Calculated properties

1. Ti2Ru2In (P4/mbm), on the lattice of Ti2Ni2In: PBEsol reflectance at 589 nm 61.35 %, k (589 nm) 3.844, refractive index at 193 nm 1.006
2. Lu2Br5 (P21/m, monoclinic), uniaxial ε_[010] = +3%, ε_⊥ = 0: r2SCAN+D3(BJ) (remark: doubtful: the average over energy may be far from the value at the Fermi level itself, and can even change the other way) D(E) averaged from about 0.4 eV below to about 0.4 eV above E_F 0.370 states/eV per atom
3. Co5GaC2 (Immm, orthorhombic), (001) biaxial strain, ε_∥ = +1%, ε_⊥ = 0: r2SCAN (remark: doubtful: the cell isn't fully relaxed) D(E) averaged from about 0.4 eV below to about 0.4 eV above E_F 0.615 states/eV per atom, spin polarization near E_F -2.41 %, highest spin moment of any atom 1.905 μB, elastic strain energy 3.998 meV/atom, mean in-plane stress σ_∥ (positive = tensile) 3.871 GPa
4. Na2PdCl6 (R-3): HSE06+D3(BJ) average electron effective mass 1.42 mₑ
5. CuAu5Ga2Bi2 (P3m1, trigonal): PET-OMat-S (machine-learned potential) heat of formation -0.03 eV per atom
6. Pb5HgO6 (C2/m, monoclinic): PBEsol heat of formation -0.88 eV per atom
7. MgSnCl6 (P312, trigonal): PBEsol (remark: without LO-TO splitting) top zone-centre optical mode 297 1/cm
8. MgCeCu2 (P63/mmc, hexagonal): MS1 (remark: doubtful: the average over energy may be far from the value at the Fermi level itself, and can even change the other way) D(E) averaged from about 0.2 eV below to about 0.2 eV above E_F 1.383 states/eV per atom
9. CO2 (Pnma): HSE06+D3 computed direct gap E_g,dir 8.437 eV, harmonic average of the effective mass of holes over crystal directions 3.962 mₑ
10. La2SnBr2 (R-3m, rhombohedral), -1% (0001) biaxial strain: rVV10 volume 35.7 Å^3/atom
11. InGaZnO4 (R3m), +1.5% biaxial strain in the (11-20) plane: HSE06 computed direct gap E_g,dir 2.805 eV [expt.: unstrained InGaZnO4 (R-3m): band gap = 3.5 eV (single crystal)]
12. SrCu4Sn (F-43m, cubic): r2SCAN Hill shear modulus 33.78 GPa, polycrystalline Young's modulus (Hill) 89.69 GPa, elastic tensor component C11 118.6 GPa, elastic tensor component C12 70.60 GPa, elastic tensor component C44 42.50 GPa
13. Al6PAs5 (R3, rhombohedral): GFN1-xTB (tight binding) (remark: without LO-TO splitting) top zone-centre optical mode 397 1/cm
14. N2O (Pnma, orthorhombic), pressurized to 6 GPa: rev-vdW-DF2 volume 11.3 Å^3/atom
15. ScTaMo4 (C2/m, monoclinic): PET-OMat-S (machine-learned potential) heat of formation -0.04 eV per atom
16. Ti3Pt2NiGe3 (P3m1, trigonal): PET-OMat-S+D3(BJ) (machine-learned potential) volume 16.5 Å^3/atom